First-principles data

Si-O bond cleavage in Si(OH)3-OH by HF in aqueous solution, no further explicit waters, etchant at 1 mol/L, associative path; ωB97M-V/SMD//B3LYP-D4 (remark: this method missed its lab check; in ωB97M-V/SMD it lies below a neighboring minimum, so is no barrier from that side); free energy of the second transition state (Si–O bond breaking) relative to the isolated reactants at 25 °C 2.3 kJ mol⁻¹
aqueous Si(NH2)3-N(CH3)SiH3 + HF reaction (Si–N cleavage, SiCN cluster model), 3 additional explicit H₂O, etchant at 1 mol L⁻¹, associative reaction path; PBE0-D3(BJ)/SMD//B3LYP-D4 (remark: this method missed its lab check; in ωB97M-V/SMD it lies below a neighboring minimum, so is no barrier from that side); free energy of the hydrogen-transfer transition state TS2 with respect to the isolated reactants at 25 °C -5.4 kJ mol⁻¹